Task: estimate the a collision-limit estimate on CCSD(T)//PBE0-D3(BJ) result for the gas-phase reaction Pb(NH2)4 → Pb(NH2)3 + NH2 (remark: not checked against measurements).
Answer: log10 of an upper bound on the high-pressure rate constant in s⁻¹ (200 °C) -4.4, log10 of an upper bound on the high-pressure rate constant in s⁻¹ (300 °C) -0.4 and log10 of an upper bound on the high-pressure rate constant in s⁻¹ (400 °C) 2.4

Q: What does a collision-limit estimate on PBE0-D3(BJ) give for the gas-phase reaction GaF2(OH) → GaF2 + OH (remark: not checked against measurements)?
A: The log10 of an upper bound on the high-pressure rate constant in s⁻¹ (200 °C) is -26.3, the log10 of an upper bound on the high-pressure rate constant in s⁻¹ (300 °C) is -18.6 and the log10 of an upper bound on the high-pressure rate constant in s⁻¹ (400 °C) is -13.2.

Task: estimate the a collision-limit estimate on ωB97M(2)//PBE0-D3(BJ) result for the gas-phase reaction Zr(vinyl)(NMe2)3 → Zr(NMe2)3 + vinyl (remark: not checked against measurements).
Answer: log10 of an upper bound on the high-pressure rate constant in s⁻¹ (200 °C) -20.0, log10 of an upper bound on the high-pressure rate constant in s⁻¹ (300 °C) -13.3 and log10 of an upper bound on the high-pressure rate constant in s⁻¹ (400 °C) -8.5

Task: estimate the a collision-limit estimate on ωB97M-V//PBE0-D3(BJ) result for the gas-phase reaction BBr3(thf) → BBr3 + THF (thf: tetrahydrofuran) (remark: not checked against measurements).
Answer: log10 of an upper bound on the high-pressure rate constant in s⁻¹ (200 °C) 9.6, log10 of an upper bound on the high-pressure rate constant in s⁻¹ (300 °C) 11.2 and log10 of an upper bound on the high-pressure rate constant in s⁻¹ (400 °C) 12.3

Q: What does a collision-limit estimate on r2SCAN-D4//PBE0-D3(BJ) give for the gas-phase reaction BH2 → BH + H (remark: not checked against measurements; the program warned about an electronic state)?
A: The log10 of an upper bound on the high-pressure rate constant in s⁻¹ (200 °C) is -26.0, the log10 of an upper bound on the high-pressure rate constant in s⁻¹ (300 °C) is -18.7 and the log10 of an upper bound on the high-pressure rate constant in s⁻¹ (400 °C) is -13.6.

Q: What does a collision-limit estimate on PBE0-D3(BJ) give for the gas-phase reaction AlBr2 → AlBr + Br (remark: not checked against measurements)?
A: The log10 of an upper bound on the high-pressure rate constant in s⁻¹ (200 °C) is -11.6, the log10 of an upper bound on the high-pressure rate constant in s⁻¹ (300 °C) is -7.0 and the log10 of an upper bound on the high-pressure rate constant in s⁻¹ (400 °C) is -3.7.

Q: What does a collision-limit estimate on ωB97M(2)//PBE0-D3(BJ) give for the gas-phase reaction PbEt → Pb + Et (remark: not checked against measurements; spin-orbit coupling is treated only roughly)?
A: The log10 of an upper bound on the high-pressure rate constant in s⁻¹ (200 °C) is 2.0, the log10 of an upper bound on the high-pressure rate constant in s⁻¹ (300 °C) is 4.4 and the log10 of an upper bound on the high-pressure rate constant in s⁻¹ (400 °C) is 6.1.

Q: What does a collision-limit estimate on r2SCAN-D4//PBE0-D3(BJ) give for the gas-phase reaction BCl(OH)2 → BCl(OH) + OH (remark: not checked against measurements)?
A: The log10 of an upper bound on the high-pressure rate constant in s⁻¹ (200 °C) is -46.3, the log10 of an upper bound on the high-pressure rate constant in s⁻¹ (300 °C) is -34.9 and the log10 of an upper bound on the high-pressure rate constant in s⁻¹ (400 °C) is -27.0.

Task: estimate the a collision-limit estimate on ωB97M(2)//PBE0-D3(BJ) result for the gas-phase reaction AlMe(OMe)2 → AlMe(OMe) + OMe (remark: not checked against measurements).
Answer: log10 of an upper bound on the high-pressure rate constant in s⁻¹ (200 °C) -34.4, log10 of an upper bound on the high-pressure rate constant in s⁻¹ (300 °C) -25.1 and log10 of an upper bound on the high-pressure rate constant in s⁻¹ (400 °C) -18.6

Task: estimate the a collision-limit estimate on PBE0-D3(BJ) result for the gas-phase reaction [LaH3]2 → 2 LaH3 (remark: not checked against measurements).
Answer: log10 of an upper bound on the high-pressure rate constant in s⁻¹ (200 °C) -14.7, log10 of an upper bound on the high-pressure rate constant in s⁻¹ (300 °C) -8.8 and log10 of an upper bound on the high-pressure rate constant in s⁻¹ (400 °C) -4.7

Q: What does a collision-limit estimate on ωB97M-V//PBE0-D3(BJ) give for the gas-phase reaction SeHCl → SeCl + H (remark: not checked against measurements)?
A: The log10 of an upper bound on the high-pressure rate constant in s⁻¹ (200 °C) is -16.9, the log10 of an upper bound on the high-pressure rate constant in s⁻¹ (300 °C) is -11.2 and the log10 of an upper bound on the high-pressure rate constant in s⁻¹ (400 °C) is -7.2.

Q: What does a collision-limit estimate on ωB97M-V//PBE0-D3(BJ) give for the gas-phase reaction GeMe3(dmp) → GeMe3 + dmp (dmp: 3-dimethylaminopropyl) (remark: not checked against measurements)?
A: The log10 of an upper bound on the high-pressure rate constant in s⁻¹ (200 °C) is -15.3, the log10 of an upper bound on the high-pressure rate constant in s⁻¹ (300 °C) is -9.0 and the log10 of an upper bound on the high-pressure rate constant in s⁻¹ (400 °C) is -4.6.

Task: estimate the a collision-limit estimate on r2SCAN-D4//PBE0-D3(BJ) result for the gas-phase reaction RhCp(CO)(py) → RhCp(CO) + pyridine (py: pyridine) (remark: not checked against measurements; the program warned about an electronic state; a ground state's spin is unsure).
Answer: log10 of an upper bound on the high-pressure rate constant in s⁻¹ (200 °C) 1.3, log10 of an upper bound on the high-pressure rate constant in s⁻¹ (300 °C) 4.4 and log10 of an upper bound on the high-pressure rate constant in s⁻¹ (400 °C) 6.5

Task: estimate the a collision-limit estimate on CCSD(T)//PBE0-D3(BJ) result for the gas-phase reaction SiCl2(OiPr)2 → SiCl(OiPr)2 + Cl (remark: not checked against measurements).
Answer: log10 of an upper bound on the high-pressure rate constant in s⁻¹ (200 °C) -35.2, log10 of an upper bound on the high-pressure rate constant in s⁻¹ (300 °C) -25.9 and log10 of an upper bound on the high-pressure rate constant in s⁻¹ (400 °C) -19.4

Q: What does a collision-limit estimate on CCSD(T)//PBE0-D3(BJ) give for the gas-phase reaction HfCl(OH)3 → HfCl(OH)2 + OH (remark: not checked against measurements)?
A: The log10 of an upper bound on the high-pressure rate constant in s⁻¹ (200 °C) is -42.9, the log10 of an upper bound on the high-pressure rate constant in s⁻¹ (300 °C) is -32.5 and the log10 of an upper bound on the high-pressure rate constant in s⁻¹ (400 °C) is -25.1.

Task: estimate the a collision-limit estimate on PBE0-D3(BJ) result for the gas-phase reaction NbI5 → NbI4 + I (remark: not checked against measurements).
Answer: log10 of an upper bound on the high-pressure rate constant in s⁻¹ (200 °C) 2.3, log10 of an upper bound on the high-pressure rate constant in s⁻¹ (300 °C) 4.9 and log10 of an upper bound on the high-pressure rate constant in s⁻¹ (400 °C) 6.6

Task: estimate the a collision-limit estimate on ωB97M(2)//PBE0-D3(BJ) result for the gas-phase reaction SiCl4 → SiCl3 + Cl (remark: not checked against measurements).
Answer: log10 of an upper bound on the high-pressure rate constant in s⁻¹ (200 °C) -32.7, log10 of an upper bound on the high-pressure rate constant in s⁻¹ (300 °C) -23.9 and log10 of an upper bound on the high-pressure rate constant in s⁻¹ (400 °C) -17.7

Q: What does a collision-limit estimate on ωB97M(2)//PBE0-D3(BJ) give for the gas-phase reaction SeMeF → SeMe + F (remark: not checked against measurements)?
A: The log10 of an upper bound on the high-pressure rate constant in s⁻¹ (200 °C) is -21.0, the log10 of an upper bound on the high-pressure rate constant in s⁻¹ (300 °C) is -14.5 and the log10 of an upper bound on the high-pressure rate constant in s⁻¹ (400 °C) is -9.9.

Q: What does a collision-limit estimate on ωB97M-V//PBE0-D3(BJ) give for the gas-phase reaction Hf(MeCp)(NMe2)3 → Hf(MeCp)(NMe2)2 + NMe2 (remark: not checked against measurements)?
A: The log10 of an upper bound on the high-pressure rate constant in s⁻¹ (200 °C) is -21.3, the log10 of an upper bound on the high-pressure rate constant in s⁻¹ (300 °C) is -14.1 and the log10 of an upper bound on the high-pressure rate constant in s⁻¹ (400 °C) is -9.0.

Q: What does a collision-limit estimate on ωB97M-V//PBE0-D3(BJ) give for the gas-phase reaction CoCl(CO)4 → CoCl(CO)3 + CO (remark: not checked against measurements; unsure, as CCSD(T) disagrees; a ground state's spin is unsure; at the collision or kT/h limit)?
A: The log10 of an upper bound on the high-pressure rate constant in s⁻¹ (200 °C) is 13.0, the log10 of an upper bound on the high-pressure rate constant in s⁻¹ (300 °C) is 13.1 and the log10 of an upper bound on the high-pressure rate constant in s⁻¹ (400 °C) is 13.1.

Task: estimate the a collision-limit estimate on r2SCAN-D4//PBE0-D3(BJ) result for the gas-phase reaction B(NH2)2(NMe2) → B(NH2)2 + NMe2 (remark: not checked against measurements).
Answer: log10 of an upper bound on the high-pressure rate constant in s⁻¹ (200 °C) -27.7, log10 of an upper bound on the high-pressure rate constant in s⁻¹ (300 °C) -19.5 and log10 of an upper bound on the high-pressure rate constant in s⁻¹ (400 °C) -13.8

Task: estimate the a collision-limit estimate on ωB97M-V//PBE0-D3(BJ) result for the gas-phase reaction Zr(NHMe)(NMe2)3 → Zr(NMe2)3 + NHMe (remark: not checked against measurements).
Answer: log10 of an upper bound on the high-pressure rate constant in s⁻¹ (200 °C) -24.3, log10 of an upper bound on the high-pressure rate constant in s⁻¹ (300 °C) -16.8 and log10 of an upper bound on the high-pressure rate constant in s⁻¹ (400 °C) -11.6

Q: What does a collision-limit estimate on CCSD(T)//PBE0-D3(BJ) give for the gas-phase reaction AlMe2(NMe2) → AlMe2 + NMe2 (remark: not checked against measurements)?
A: The log10 of an upper bound on the high-pressure rate constant in s⁻¹ (200 °C) is -24.9, the log10 of an upper bound on the high-pressure rate constant in s⁻¹ (300 °C) is -17.2 and the log10 of an upper bound on the high-pressure rate constant in s⁻¹ (400 °C) is -11.8.

Q: What does a collision-limit estimate on ωB97M-V//PBE0-D3(BJ) give for the gas-phase reaction WMeF5 → WF5 + Me (remark: not checked against measurements)?
A: The log10 of an upper bound on the high-pressure rate constant in s⁻¹ (200 °C) is -2.4, the log10 of an upper bound on the high-pressure rate constant in s⁻¹ (300 °C) is 1.2 and the log10 of an upper bound on the high-pressure rate constant in s⁻¹ (400 °C) is 3.7.

Task: estimate the a collision-limit estimate on CCSD(T)//PBE0-D3(BJ) result for the gas-phase reaction SiCl3(NSi2H6) → SiCl3 + NSi2H6 (NSi2H6: disilylamido) (remark: not checked against measurements).
Answer: log10 of an upper bound on the high-pressure rate constant in s⁻¹ (200 °C) -33.8, log10 of an upper bound on the high-pressure rate constant in s⁻¹ (300 °C) -24.4 and log10 of an upper bound on the high-pressure rate constant in s⁻¹ (400 °C) -17.8

Task: estimate the a collision-limit estimate on r2SCAN-D4//PBE0-D3(BJ) result for the gas-phase reaction TaCl3(OiPr)2 → TaCl2(OiPr)2 + Cl (remark: not checked against measurements).
Answer: log10 of an upper bound on the high-pressure rate constant in s⁻¹ (200 °C) -28.1, log10 of an upper bound on the high-pressure rate constant in s⁻¹ (300 °C) -20.1 and log10 of an upper bound on the high-pressure rate constant in s⁻¹ (400 °C) -14.5

Q: What does a collision-limit estimate on r2SCAN-D4//PBE0-D3(BJ) give for the gas-phase reaction TaMe2 → TaMe + Me (remark: not checked against measurements; a ground state's spin is unsure)?
A: The log10 of an upper bound on the high-pressure rate constant in s⁻¹ (200 °C) is -16.7, the log10 of an upper bound on the high-pressure rate constant in s⁻¹ (300 °C) is -10.8 and the log10 of an upper bound on the high-pressure rate constant in s⁻¹ (400 °C) is -6.7.

Task: estimate the a collision-limit estimate on ωB97M(2)//PBE0-D3(BJ) result for the gas-phase reaction ZrEt4 → ZrEt3 + Et (remark: not checked against measurements).
Answer: log10 of an upper bound on the high-pressure rate constant in s⁻¹ (200 °C) -12.5, log10 of an upper bound on the high-pressure rate constant in s⁻¹ (300 °C) -6.9 and log10 of an upper bound on the high-pressure rate constant in s⁻¹ (400 °C) -2.9

Q: What does a collision-limit estimate on ωB97M(2)//PBE0-D3(BJ) give for the gas-phase reaction GaCl(NH2)2 → GaCl(NH2) + NH2 (remark: not checked against measurements)?
A: The log10 of an upper bound on the high-pressure rate constant in s⁻¹ (200 °C) is -22.9, the log10 of an upper bound on the high-pressure rate constant in s⁻¹ (300 °C) is -15.7 and the log10 of an upper bound on the high-pressure rate constant in s⁻¹ (400 °C) is -10.7.

Q: What does a collision-limit estimate on CCSD(T)//PBE0-D3(BJ) give for the gas-phase reaction WF4(OH)2 → WF3(OH)2 + F (remark: not checked against measurements)?
A: The log10 of an upper bound on the high-pressure rate constant in s⁻¹ (200 °C) is -32.9, the log10 of an upper bound on the high-pressure rate constant in s⁻¹ (300 °C) is -24.2 and the log10 of an upper bound on the high-pressure rate constant in s⁻¹ (400 °C) is -18.1.

Q: What does a collision-limit estimate on PBE0-D3(BJ) give for the gas-phase reaction GeMe3(NMe2) → GeMe3 + NMe2 (remark: not checked against measurements)?
A: The log10 of an upper bound on the high-pressure rate constant in s⁻¹ (200 °C) is -13.6, the log10 of an upper bound on the high-pressure rate constant in s⁻¹ (300 °C) is -7.8 and the log10 of an upper bound on the high-pressure rate constant in s⁻¹ (400 °C) is -3.8.

Q: What does a collision-limit estimate on PBE0-D3(BJ) give for the gas-phase reaction Sn(nacnac)2 → Sn(nacnac) + nacnac (nacnac: N,N'-dimethyl-2,4-pentanediiminato) (remark: not checked against measurements)?
A: The log10 of an upper bound on the high-pressure rate constant in s⁻¹ (200 °C) is -8.5, the log10 of an upper bound on the high-pressure rate constant in s⁻¹ (300 °C) is -3.2 and the log10 of an upper bound on the high-pressure rate constant in s⁻¹ (400 °C) is 0.5.